Simulation summary

formula & space group & functional & heat of formation [eV per atom] \\
\hline
MgHfCo4 & F-43m & DFT (r2SCAN) & -0.17 \\
Si19As4 & P3m1 & r2SCANh & -0.01 \\
Ca2Ti3O8 & C2/m & hybrid DFT (HSE06) & -3.27 \\
Ga3GeO6 & Ia-3 & DFT (r2SCAN) & -1.75 \\
V2Fe4GeSi & R-3m & DFT (r2SCAN) & -0.25 \\
NaCl-type germanium monoarsenide & - & DFT (r2SCAN) & 0.15 \\
Ba3MgTe2S3 & P63/m & r2SCAN+rVV10 & -1.92 \\
Mg2Be4CN2F2 & I4/mmm & DFT (r2SCAN) & -1.44 \\
Mo2GeSi & P-6m2 & DFT (r2SCAN) & -0.15 \\
Ge4S5 & Cmcm & r2SCAN+D4 & -0.30 \\
sodium trichlorostannate & R3c & DFT (r2SCAN) & -1.52 \\
copper(II) titanate & P-1 & r2SCAN+U & -2.27 \\
GeSi2O6 & C2 & DFT (r2SCAN) & -2.59 \\
(NO)F·3HF & R3 & r2SCAN+rVV10 & -1.28 \\
LuScGe2 & Pmmn & DFT (r2SCAN) & -0.88 \\
BaCuScS3 & Cmcm & DFT (r2SCAN) & -1.90 \\